Task: estimate the DFT (PBE) result for V8Al2C3N3 (P3m1) (constrained to the Ti8Al2C3N3 lattice).
Answer: theoretical band-gap energy 0.00 eV

Q: What does rigid-ion Morse (force field) give for GeSiO4 (C2) (+4.5% biaxial strain in the (001) plane, other dimensions held)?
A: The half-trace of the in-plane stress tensor (compression negative) is 6.216 GPa.

Q: What does DFT (PBE) give for ZrTaSi2 (Amm2)?
A: The density of states within about 0.2 eV of the Fermi energy is 0.455 states/eV per atom and the average vF is 4.937 10⁵ m/s.

Task: estimate the DFT (PBEsol) result for CaZnF4 (Cmmm).
Answer: bulk modulus B 89 GPa

Task: estimate the DFT (PBE) result for Ga3InO6 (Cm) (at 4 GPa) (remark: doubtful).
Answer: hole effective mass (harmonic mean over directions) 1.918 m_e

Task: estimate the PBE+D3(BJ) result for Al3GaAs4 (P-43m) (-0.75% biaxial strain in the (111) plane).
Answer: ΔE vs. the undeformed cell 1.381 meV atom⁻¹ and half-trace of the in-plane stress tensor (compression negative) -1.226 GPa

Q: What does PET-OMAD-S (machine-learned potential) give for hcp Al (P63/mmc) ([1-100], [11-20] shear strain component = +1.5%) (remark: without LO-TO splitting)?
A: The highest-frequency Γ mode without LO–TO splitting is 304 cm⁻¹.

Task: estimate the DFT (PBEsol) result for Sn2GeSiO8 (Pm) (-1.5% biaxial strain in the (001) plane).
Answer: hole effective mass (harmonic mean over directions) 1.784 m_e, ΔE vs. the undeformed cell 4.564 meV atom⁻¹ and half-trace of the in-plane stress tensor (compression negative) -4.485 GPa

Task: estimate the DFT-LDA result for Ga2InAl2N5 (R3m) ((0001) in-plane biaxial strain of +2%).
Answer: ΔE vs. the undeformed cell 13.11 meV atom⁻¹ and half-trace of the in-plane stress tensor (compression negative) 11.04 GPa

Q: What does DFT (PBEsol) give for MoN (P63mc)?
A: The cell volume per atom is 11.6 Å^3/atom.

Task: estimate the PBE+U result for Ag2Cr9O19 (C2/m).
Answer: maximum atom-resolved spin moment 2.750 μ_B

Task: estimate the DFT (PBEsol) result for B1 LiCl ((110) in-plane biaxial strain of +0.8%).
Answer: theoretical minimum direct band gap 6.269 eV
In experiments on unstrained LiCl (Fm-3m), the band gap is 9.5 eV (approximate, exciton absorption not clearly separated, optical absorption).

Q: What does DFT (PBEsol) give for TaPd3 (Pm-3m)?
A: The density of states within about 0.2 eV of the Fermi energy is 1.597 states/eV per atom, the average vF is 2.114 10⁵ m/s, the G_VRH is 58.78 GPa, the Young's modulus E in the Hill approximation is 162.7 GPa, the elastic tensor component C11 is 318.0 GPa and the elastic tensor component C12 is 191.9 GPa.

Q: What does DFT (PBEsol) give for TiSiC2 (P3m1) (+1.6% biaxial strain in the (0001) plane)?
A: The cell volume per atom is 11.8 Å^3/atom.

Q: What does DFT (PBE) give for GeBiInTe4 (I-4m2) (external pressure of 8 GPa)?
A: The relative change in volume ΔV/V0 is -14.03 %.

Task: estimate the r2SCAN meta-GGA result for Mg3Sb2As2P2 (Cmm2) (+0.5% uniaxial strain along [010]).
Answer: density of states within about 0.2 eV of the Fermi energy 0.226 states/eV per atom, ΔE vs. the undeformed cell 0.043 meV atom⁻¹ and applied uniaxial stress (σ > 0 for tension) 0.171 GPa